MACE-MPA-0 (machine-learned potential) predicts that Ba₅Bi₂OSe (P4/mmm, No. 123) has an elastic constant C44 of 14.31 GPa, a Poisson's ratio (Hill average) of 0.256, a longitudinal speed of sound in a polycrystal of 3.054 km/s, a transverse speed of sound in a polycrystal of 1.749 km/s and an elastic Debye temperature of 170.4 K.
HSE gives K2AgAuSe2 (P-6m2) an elastic constant C44 of 11.93 GPa, a Poisson's ratio (Hill average) of 0.296, a longitudinal speed of sound in a polycrystal of 3.116 km/s, a transverse speed of sound in a polycrystal of 1.676 km/s and an elastic Debye temperature of 183.7 K.
MACE-MPA-0 (machine-learned potential) gives HfZr₄CN₄ (R3m, No. 160) an elastic constant C44 of 165.9 GPa, a Poisson's ratio (Hill average) of 0.260, a longitudinal speed of sound in a polycrystal of 7.441 km/s, a transverse speed of sound in a polycrystal of 4.237 km/s and an elastic Debye temperature of 607.8 K.
PET-OMAD-S+D3(BJ) (machine-learned potential) gives Ga₅Al₂As₅Sb₂ (R3m, No. 160) an elastic constant C44 of 30.72 GPa, a Poisson's ratio (Hill average) of 0.273, a Vickers hardness (empirical estimate) of 5.148 GPa, a longitudinal speed of sound in a polycrystal of 4.615 km/s, a transverse speed of sound in a polycrystal of 2.580 km/s and an elastic Debye temperature of 298.0 K.